DFT results

Ga4Al4N7As (Cm), Si substituting for Al (site 1 of 4), 1 in 8; vdW-DF2; density of states within about 0.4 eV of the Fermi level 0.097 states/eV per atom
Ga4Se3S (P-6m2, no. 187); r2SCANh; calculated widest gap near the Fermi level 1.895 eV; calculated gap between filled and empty levels 1.895 eV
Sc3Ir2Zn (P4/mmm), (101) surface, 9.1 Å film; hybrid DFT (HSE06) (remark: doubtful); density of states within about 0.2 eV of the Fermi level 0.446 states/eV per atom
In4GaAlSb6 (P3m1), neutral In vacancy (site 1 of 4), 36-atom cell, from the pure elements; DFT (r2SCAN) (remark: doubtful); formation energy 2.6 eV
PdNiCuSn (I-4m2); DFT (r2SCAN); lattice constant a 3.935 Å; lattice constant c 7.328 Å
Cd5Zn3S7Te (Cm), neutral Cd vacancy (site 2 of 3), 32-atom cell, from the pure elements; DFT (r2SCAN); formation energy 3.6 eV
TiVAs (P4/nmm, no. 129), (100)-oriented surface, film 10.6 angstroms in thickness; PBEsol+DMFT; largest lasting moment of a d shell in the paramagnet 0.645 μB; largest instantaneous moment of a d shell 2.063 μB; mass enhancement of the quasiparticles 1.317
Zn3S2Se (Cmc21), (110) surface, 11.3 Å film; HSE12s; calculated smallest direct gap 3.522 eV
MgLaRu2Ge2 (P4mm, no. 99), Ni-for-Ru substitution, 1 in every 8 substituted; DFT-PBEsol; substitution energy 0.3 eV
Zr3Ti3GeSi2 (P-62m), (10-10) surface, 12.2 Å film; DFT-PBEsol; density of states within about 0.2 eV of the Fermi level 0.971 states/eV per atom
Cu3BiS4 (Pmn21, no. 31), Mo-for-Bi substitution, 1 in every 4 substituted; PET-MAD-S 1.6 (machine-learned potential); substitution energy -1.4 eV
Ga2TeSe (C2/m, no. 12), atomically thin sheet, 1 ML; PET-OMAD-S+D3(BJ) (machine-learned potential); cleavage energy 0.5 J/m2
Co3Ag2Al (C2/m); EAM (force field); bulk modulus 141 GPa
Ti8Mn2CoRh5 (I4/mmm, no. 139); PET-OMat-S (machine-learned potential); formation energy -0.6 eV/atom
Ba3Ni2O6 (I4/mmm, no. 139); BEEF-vdW; calculated band gap 0.0 eV
BaLaCuS3 (P21/m, no. 11); AM05; mean electron effective mass 0.59 m_e
bcc tungsten, substitutional Re dopant, 1 in every 32 substituted; hybrid DFT (HSE06); substitution energy 0.1 eV
Ta2NbW2Mo (I4mm); DFT (r2SCAN); calculated band gap 0.0 eV
Na2MnBr2Cl2 (Pmm2, no. 25); DFT (r2SCAN) (remark: doubtful); mean electron effective mass 2.11 m_e
BaHfP2 (C2/m, no. 12); HISS; density of states within about 0.4 eV of the Fermi level 0.069 states/eV per atom
RuCoNi (C2/m, no. 12), (100)-oriented surface, film 10.5 angstroms in thickness; DFT-PBEsol; work function 4.7 eV
strontium hexafluorotitanate (R-3m, no. 166), (11-20)-oriented surface, film 10.7 angstroms in thickness; DFT (r2SCAN); electron affinity 5.0 eV
V2MoO6 (P42/mnm), (100) surface, 7.0 Å film; DFT-PBEsol (remark: doubtful); surface energy 0.9 J/m2
NbVC (C2/m, no. 12), (010)-oriented surface, film 7.5 angstroms in thickness; DFT-PBEsol; surface energy 3.2 J/m2